Computed values

Calculations on C3H12AlN [R3m] (+3.6% biaxial strain in the (11-20) plane) with DD-r2SCANH yield a theoretical band gap of 8.90 eV.